Simulation summary

reaction Co(Me-amd)2(g) + 2/3 Si3H8(g) → CoSi2(s) + 2 CH3CHNCH3(g) + 2 HCN(g) + 11/3 H2(g), Me-amd: N,N'-dimethylacetamidinate | optB88-vdW//rev-vdW-DF2 (remark: this method missed its lab check, putting depositions too far uphill) | electronic reaction energy ΔE_r: 1.05 eV | Δ_rG at 200 °C, p_i = 1 bar for every gas: -3.10 eV | Δ_rG at 300 °C, p_i = 1 bar for every gas: -3.84 eV | Δ_rG at 400 °C, p_i = 1 bar for every gas: -4.58 eV
bare m-ZrO₂(-111) surface, C atom (in C12H29N3Ta; bonded to 3 H and C; C-C 1.53 Å) of reacted Ta(NtBu)(NEt2)3 (split into C12H29N3Ta (on O and Zr) and C4H10N (on Zr)), coverage 0.56 per nm² | r2SCAN+rVV10 (remark: other products may be lower) | carbon–hydrogen bond length: 1.09 Å | height z (z = 0 at the top heavy atom of the adsorbate-free surface): 2.7 Å
amorphous gallium zinc oxide with an atomic Ga:Zn ratio of 5:1, Ga atom (bonded to 5 O; to 4 O without the defect; 3.48 Å from the defect) at an O vacancy (charge +2; the missing O was bonded to 3 Ga; nearest metals Ga at 1.8 Å, Ga at 1.9 Å, Ga at 2.6 Å, Ga at 3.2 Å and Ga at 3.3 Å) | DFT-r2SCAN (remark: such values missed their lab check; a learned potential made the glass; includes a lasting rearrangement of the glass) | ⁷¹Ga C_Q: -15.4 MHz | quadrupolar asymmetry: 0.07
amorphous mixed oxide of indium, gallium and zinc in the atomic proportions 1:2:1, metal atom (of those within 4 Å) whose 1s level changes most at an O vacancy (charge +2) | LAK ΔSCF on r2SCAN geometries (remark: not checked against measurements; a learned potential made the glass; some sites aren't minima in HSE06; some sites include a lasting rearrangement of the glass) | Ga 2p ΔBE spread (1σ over the 16 selected sites that are Ga): 0.31 eV | In 3d ΔBE spread (1σ over the 6 selected sites that are In): 0.51 eV
In at the fcc Cu Σ9 (114)[1-10] symmetric tilt GB, substituting on the most compressed Cu site, one solute atom per 1.08 nm² | DFT-r2SCAN (remark: this method missed its lab check) | energy of the segregated solute minus that of the solute on a substitutional site in bulk Cu: 0.06 eV
α-cristobalite SiO₂(101) with trimethylsiloxy and OH coverages of 2.4 and 2.4 nm⁻², recoil ejection of OH from the surface, kick along the outward normal to the group OH as a whole, which has 1 O-Si bond to the surface and whose O lies 4.38 Å below the highest atom, 1.63 nm² cell at 0 K, one trajectory after a recoil of 7.402 eV | r2SCAN molecular dynamics | net potential-energy increase ΔE_p after 87.02 fs: 6.60 eV | net potential-energy increase ΔE_p after 109.52 fs: 6.61 eV | net potential-energy increase ΔE_p after 130.52 fs: 6.46 eV | net potential-energy increase ΔE_p after 153.02 fs: 6.32 eV | net potential-energy increase ΔE_p after 175.52 fs: 6.26 eV | net potential-energy increase ΔE_p after 198.02 fs: 6.38 eV
SiH₃ adsorbed on Ru(0001) precovered with hexafluoroacetylacetonate at 1.3 per nm², 1.59 nm² cell, hfac: hexafluoroacetylacetonate | rev-vdW-DF2 (remark: this method missed its lab check on clean surfaces) | formation energy referenced to gas-phase SiH₄ and H₂: -2.62 eV
beta-gallium(III) oxide, C interstitial, charge +4 | HSE06 (partly with r2SCAN force constants) + T-matrix (remark: not checked against measurements; the defect's scattering is probably a little low; a charged defect's resonance can depend on the cell's size; rough, as a distortion around the defect is nearly unstable) | lowest resonance frequency in phonon scattering from the phase shifts, including broad resonances: 0.80 THz
A-type lanthana, Ta interstitial | DD-RSH-CAM | shortest Ta–O separation, defect charge 0: 2.26 Å | shortest Ta–O separation, defect charge -1: 2.28 Å
gaseous MnCp(C2H4)(CO)2⁻, doublet, in loosely held pieces, anion of: dicarbonyl(cyclopentadienyl)(ethylene)manganese | r2SCAN-D4//ωB97X-D3(BJ) | E_el(quartet) − E_el(doublet): 0.68 eV
[Sn(C₆H₄O₂)(OH)₃(H₂O)]⁻ anion in water, octahedral, singlet, ligand bound by 2 phenolic O; ligand, in any protonation state: catecholate | ωB97M-V/SMD//B3LYP-D4 with no outer waters | Wiberg bond order between Sn and the ligand's phenolic O: 0.47 | Sn–OH Wiberg bond index (min): 0.57 | largest Sn–O(hydroxo) Wiberg bond index: 0.59 | Wiberg bond order between Sn and coordinated water: 0.21
amorphous mixed oxide of indium, gallium and zinc in the atomic proportions 10:1:1, Zn atom (bonded to 5 O; to 4 O without the defect; 3.73 Å from the defect) at an O vacancy (charge +2; the missing O was bonded to 4 In; nearest metals In at 2.0 Å, In at 2.2 Å, In at 2.3 Å, In at 2.3 Å and Ga at 3.4 Å) | LAK on r2SCAN geometries (remark: such values missed their lab check; a learned potential made the glass; the sign means little, as η is near 1) | nuclear quadrupole coupling constant C_Q of ⁶⁷Zn: -16.4 MHz
one nitrogen atom introduced into the amorphous Ti₃₇Al₂₇C₃₆ structure, in one cell, at the most stable site, with nearby atoms Al 2.06, Ti 2.06, Ti 2.09, Ti 2.09, Ti 2.10, Ti 2.14 Å away, without zero-point energy | DFT-r2SCAN (remark: not checked against measurements; a most stable site has a host atom moved to another place, and a lower one may have been missed; a learned potential made the glass) | lowest site solution energy per atom referenced to gaseous N₂: -2.09 eV
diamond-cubic Ge [Fd-3m], P on Ge's site next to Si on Ge's site, at the measured lattice, charge +1, C3v symmetry, atom: the defect's P, with 1 Si and 3 Ge as neighbours | DFT-r2SCAN | largest wavenumber from the one-atom partial Hessian (rest of the lattice frozen): 313 cm⁻¹ | single-atom vibrational frequency along the axis of intermediate stiffness with all other atoms frozen: 304 cm⁻¹ | Einstein-oscillator wavenumber ν̃_E for one atom vibrating along its axis of smallest force constant in an otherwise rigid lattice: 304 cm⁻¹
amorphous MgAl2O4, one H2 molecule | rev-vdW-DF2 on r2SCAN+rVV10 geometries (remark: not checked against measurements; a learned potential made the glass; in some cells a lower path may be missing) | median permeation barrier over 5 cells (highest point on the lowest-barrier path through the glass, relative to the free gas): 1.83 eV | median diffusion barrier over 5 cells (highest point on the lowest-barrier path through the glass, relative to the lowest-energy site): 1.71 eV
clean MgO(100), band of the rock of CH3 bonded to Si (mixed with the antisymmetric Si-C stretch of CH3 bonded to Si; the 3rd highest in wavenumber of 3 such; one mode per cell) at the reacting site after the step SiMe3(NMe2) → SiMe3* + NMe2*, 1.4 nm² cell | rev-vdW-DF2 (remark: not checked against measurements; the product may have lower forms) | integrated IR absorption intensity per cell, polarised along the surface normal: 0.0 km/mol
short-circuited TiN(111)/ZrO₂(001)/TiN(111) capacitor with a polar Pca2_1 film and Ti-terminated electrodes, 8 cation planes thick, rock-salt TiN strained to fit the film, abrupt single-domain model, polarization counted from cubic fluorite, with 1/2 O added for each outermost cation at its top interface | TASK on r2SCAN+rVV10 geometries (remark: not checked against measurements; a band edge is near the Fermi level in r2SCAN+rVV10, so carriers may spill into the film; electrons in the film probably pin an interface's barrier) | difference in average electron barrier height of the two interfaces (polarization up minus down): 0.35 eV
hafnium monocarbide [Fm-3m, #225], Co interstitial | PBEsol on r2SCAN geometries (remark: not checked against measurements) | dissolution energy of Co, referenced to bulk Co: 5.77 eV
am-In₂O₃, O atom (bonded to 4 In at 2.12 to 2.28 Å) (the higher in coupling of 2 such), defect-free, quenched sample 7 | r2SCAN with semicore states (remark: such values missed their lab check; a learned potential made the glass) | NQCC C_Q for ¹⁷O: 2.23 MHz
bare α-Al2O3(0001), C atom (bonded to 3 H and F) of intact adsorbed CH3F, coverage 0.73 per nm² | r2SCAN ΔSCF on r2SCAN+rVV10 geometries (remark: not checked against measurements; less sure, as electrons probably drifted into a level that the hole pulls down) | C 1s core-level shift (CLS) referenced to C coordinated by 3 H and F in gas-phase CH₃F: -0.27 eV | ΔBE_final(C 1s) vs. gas-phase CH₃F, C with 3 H and F neighbours: -1.50 eV
gaseous AsH3, name: arsine | binary-encounter-Bethe (BEB) theory on G0W0 levels//ωB97X-D3(BJ) (remark: not checked against measurements) | Maxwellian electron-impact ionization rate coefficient at T_e = 2 eV: 1.7e-16 m³/s | Maxwellian electron-impact ionization rate coefficient at T_e = 3 eV: 1.4e-15 m³/s | Maxwellian electron-impact ionization rate coefficient at T_e = 5 eV: 9.2e-15 m³/s | Maxwellian electron-impact ionization rate coefficient at T_e = 10 eV: 4.5e-14 m³/s
Zn ad-cluster of 6 atoms on Rh(111), lowest flat-lying form | DFT-PBEsol | shortest Zn-Zn distance in the cluster: 2.65 Å | d_min(Rh_surf): 2.52 Å | cluster charge by Bader (QTAIM) partitioning: 1.31 e | m_s of the cluster (Hirshfeld, net): 0.0 μB | adhesion energy from a single-point free-cluster reference at the supported geometry (positive if bound): 11.30 eV
pristine TiN(100), ordered monolayer of the phosphonic acid C18H39O3P (R-PO(OH)2 → RPO3H* + ½ H2, R = octadecyl), 3.2 molecules per nm², 2 per cell | BEEF-vdW on rev-vdW-DF2 geometries (remark: not checked against measurements) | reaction energy per molecule relative to the uncoated surface and gas-phase molecules (negative = favorable): -3.79 eV | WF of the uncoated surface: 3.15 eV
Zn2SnO4 (P4122) with Zr on 3.12% of the Zn sites (7.7×10²⁰ cm⁻³), periodic array of neutral dopants, site beside 6 O, at the undoped r2SCAN lattice, site symmetry 2, no spin-orbit coupling | TASK on r2SCAN geometries (remark: the same calculation in HSE06 missed its lab check; another form is close in energy, and other methods may prefer it) | calculated band gap change of the undoped host at the same electron concentration in a jellium background: -0.054 eV | absorption-edge upshift ΔE (undoped host + jellium, same electron concentration n): 1.244 eV | electron effective mass from the plasma frequency (undoped host in jellium, same n): 0.482 m_0 | unscreened free-carrier plasma energy of the undoped crystal with as many electrons and a uniform neutralising background: 2.10 eV
Ti(CH₃)₂* + H* → Ti(CH₃)* + CH₄* on Ti₅Si₃(0001) (Si/Ti termination) | rev-vdW-DF2 (remark: this method missed its lab check; the program warned about an electronic state; only an estimate, as no saddle converged) | transition-state energy relative to the separately adsorbed reactants: 1.90 eV
hydrogenated amorphous silicon carbide (SiC:H) with 42% H (modelled as Si40C44H60), reaction Si-Si + HBr → Si-Br + H-Si of one molecule with one Si-Si bond, at one 2.31 Å bond picked as typical, with the attacked Si bonded to 1 H, 2 C and 1 Si, and the leaving Si to 2 C and 2 Si at angles of 103°, 113° and 114° to the bond, with the molecule beside it, before it reacts | r2SCAN+rVV10 (remark: the glass is a bond-switching model) | d(Si_attacked–Si_leaving): 2.30 Å | interatomic distance from the attacked Si center to the Br of the reacting molecule: 3.65 Å | Br(molecule)–H(transferred) distance: 1.46 Å | distance between the leaving-group silicon and the transferring hydrogen: 3.89 Å
rutile stannic oxide [P4₂/mnm, #136], Os at the Sn position, charge +3, spin 1/2, about D2h symmetry, nucleus: Os with 6 O at 1.85 to 1.89 Å, part of the defect and with the most spin | DFT-HSE06 (remark: transition-metal guests' couplings missed their lab check; much of the isotropic part may be the PAW potential's error; the PAW potential made test molecules' isotropic parts too large; the orbital term is left out, and may be large; the isotropic part lacks core polarization; in a test radical the isotropic part was over 25% off the all-electron value) | osmium-189 hyperfine tensor eigenvalue closest to zero: -151 MHz | principal value of A(¹⁸⁹Os) of intermediate magnitude: -170 MHz | ¹⁸⁹Os HFC tensor eigenvalue with the largest absolute value: -386 MHz
Zn diffusion along the Rh(111)/N-terminated TiN(111) coincidence interface, matched at 16:13 surface cells, rotated by 13.9°, TiN strained by -0.4% and -0.4% | RPBE (remark: the same calculation in r2SCAN missed its lab check; an idealized interface) | Arrhenius activation energy for diffusion along [-101], including any point-defect formation term: 1.73 eV | Arrhenius activation energy for diffusion along [1-21], including any point-defect formation term: 1.73 eV | activation energy in the easiest direction minus the bulk value: -1.51 eV | activation energy of the triple product sδD_gb minus that of bulk diffusion (easiest direction): -1.88 eV
missing oxygen atom near the interface of o-HfO₂(100) on a-SiO₂, 5.0 Å into the amorphous SiO2 from interface 1, total charge 0, reaction: Si-Si + a free H atom → Si• + H-Si, or a bridge of H | r2SCAN+rVV10 (remark: one path at one site in one model; an end point may not be fully relaxed; may include a change elsewhere in the stack; not checked against measurements) | TS energy vs. the neutral site alone plus a free H atom: -0.14 eV | final-state energy vs. neutral site plus a gas-phase H atom: -1.58 eV
Hf adatom on W(211) | RPBE (remark: the same calculation in r2SCAN+rVV10 missed its lab check on metal adatoms) | E_ads (vs. isolated atom, negative = bound): -6.482 eV
B adatom on Pd(111) | RPBE (remark: the same calculation in r2SCAN+rVV10 missed its lab check on barriers; the slab's magnetism may be an artefact) | adatom migration barrier for hopping in the most favourable direction: 0.312 eV
4H-SiC [P63mc], Sc on Si's site next to interstitial O, 4H polytype, charge +1, spin 1, on the quasi-cubic site of Si, about C1 symmetry, nucleus: Sc with 1 O at 2.03 Å and 5 C at 2.08 to 2.63 Å, part of the defect, 2.48 Å from the atom with the most spin | r2SCAN on HSE06 geometries (remark: the ground state is unsure) | spin density integrated over the atom's Voronoi cell: 0.154 electrons